Compound, Symmetry, Theory, Remark, Result
PdSnF6, R-3m, PET-MAD-S 1.6 (machine-learned potential), doubtful: the cell is unstable against strain in DFT, elastic constant C11 50.99 GPa; elastic constant C12 77.85 GPa; elastic constant C13 55.58 GPa; elastic constant C33 160.4 GPa; elastic constant C44 24.07 GPa
BaCu2P2Zn, #164, HSE06, doubtful: the cell is unstable against strain in DFT, elastic constant C11 147.5 GPa; elastic constant C12 66.85 GPa; elastic constant C13 39.78 GPa; elastic constant C33 142.1 GPa; elastic constant C44 -52.33 GPa
LiMoNaSe4, #82, PET-MAD-S 1.6 (machine-learned potential), -, elastic constant C11 15.47 GPa; elastic constant C12 6.90 GPa; elastic constant C13 10.57 GPa; elastic constant C33 21.26 GPa; elastic constant C44 -2.66 GPa
HgKPRb, #186, PET-OMat-S (machine-learned potential), -, elastic constant C11 23.73 GPa; elastic constant C12 25.98 GPa; elastic constant C13 9.81 GPa; elastic constant C33 22.46 GPa; elastic constant C44 9.74 GPa
Al2Co, #139, PET-OMAD-S (machine-learned potential), -, elastic constant C11 150.6 GPa; elastic constant C12 169.9 GPa; elastic constant C13 117.7 GPa; elastic constant C33 213.1 GPa; elastic constant C44 132.7 GPa
MgSiSr, #131, PET-OMat-S (machine-learned potential), -, elastic constant C11 66.32 GPa; elastic constant C12 30.69 GPa; elastic constant C13 13.01 GPa; elastic constant C33 70.94 GPa; elastic constant C44 -8.55 GPa
Pt2AgGa, I4/mmm, PBEsol, doubtful: the cell is unstable against strain in DFT, elastic constant C11 203.9 GPa; elastic constant C12 226.2 GPa; elastic constant C13 178.8 GPa; elastic constant C33 247.4 GPa; elastic constant C44 59.69 GPa
AgAu2InNi, #156, PET-OMat-S (machine-learned potential), -, elastic constant C11 124.3 GPa; elastic constant C12 109.9 GPa; elastic constant C13 74.35 GPa; elastic constant C33 149.1 GPa; elastic constant C44 22.23 GPa
AlCMo2, #166, PET-OMat-S (machine-learned potential), -, elastic constant C11 247.6 GPa; elastic constant C12 74.82 GPa; elastic constant C13 143.5 GPa; elastic constant C33 272.5 GPa; elastic constant C44 -8.91 GPa
MnO6SnSr2, #87, HSE06, doubtful: the cell is unstable against strain in DFT, elastic constant C11 309.4 GPa; elastic constant C12 98.99 GPa; elastic constant C13 115.3 GPa; elastic constant C33 320.0 GPa; elastic constant C44 -265.5 GPa
H2KNa, #160, SevenNet-0 (machine-learned potential), doubtful: the cell is unstable against strain in DFT, elastic constant C11 -15.33 GPa; elastic constant C12 45.04 GPa; elastic constant C13 2.07 GPa; elastic constant C33 42.62 GPa; elastic constant C44 -29.80 GPa
BaHfIrAl, F-43m, PET-MAD-S 1.6 (machine-learned potential), -, elastic constant C11 146.2 GPa; elastic constant C12 85.95 GPa; elastic constant C44 -30.12 GPa